## alpha-quartz silica [P3221, no. 154], Ge_Si–V_O pair, total magnetization (μB): 0 for q = +2, 1 for q = +1
DD-r²SCAN results
remark: one charge is never the lowest (negative U); an unsure charge correction; such values missed their lab check
vertical emission energy for radiative capture of an electron by the defect in charge state +2: 3.34 eV
E_abs for electron photoemission to the conduction band from q = +1 (vertical): 9.04 eV
vertical emission energy for radiative hole capture at charge state +1: 1.54 eV
vertical optical ionization energy, hole to the valence band, initial charge state +2: 7.24 eV